Formula	Space group	Case	Theory	Remark	Result
NbTe5	No. 63	substitutional hafnium impurity at the niobium site, substituted fraction x = 1/6	r2SCAN+D3(BJ)	doubtful: the cells may differ in a second way, such as a distortion that only some of them made, so their differences needn't come from the stated change	density of states within about 0.4 eV of the Fermi level 0.347 states/eV per atom
ordered Ag3In0.25Al0.75	No. 123	neutral interstitial nitrogen, 32-atom simulation cell	DFT (PBEsol)	-	density of states within about 0.4 eV of the Fermi level 0.294 states/eV per atom
K2CuPbN6O12	Fmmm	neutral O vacancy, 44-atom cell	hybrid DFT (HSE06)	-	density of states within about 0.4 eV of the Fermi level 0.011 states/eV per atom; net spin moment of the cell 0.000 μB; largest spin moment on one atom 0.670 μB
Cu3Zn	No. 12	neutral copper vacancy (site 2 of 3), 32-atom simulation cell	r2SCAN+D3(BJ)-ATM	-	density of states within about 0.4 eV of the Fermi level 0.255 states/eV per atom
Hf3Ti4N7	No. 166	substitutional carbon impurity at the nitrogen site (site 1 of 4), doped with 14.3% carbon	hybrid DFT (HSE06)	-	density of states within about 0.4 eV of the Fermi level 0.280 states/eV per atom
Hf2Zr5TaN8	No. 1	substitutional oxygen impurity at the nitrogen site (site 8 of 8), substituted fraction x = 1/16	HSE03	-	density of states within about 0.4 eV of the Fermi level 0.234 states/eV per atom
AuCu7Sn8	No. 10	-	hybrid DFT (HSE06)	-	density of states within about 0.4 eV of the Fermi level 0.278 states/eV per atom
Fe2Si3	No. 164	-	DFT (PBEsol)	-	density of states within about 0.4 eV of the Fermi level 0.623 states/eV per atom